1. PtPd₄Cu₄ in I4/mmm, neutral vacancy on the copper sublattice, 27-atom supercell, elemental reference states: PET-OMat-S (machine-learned potential) formation energy 1.42 eV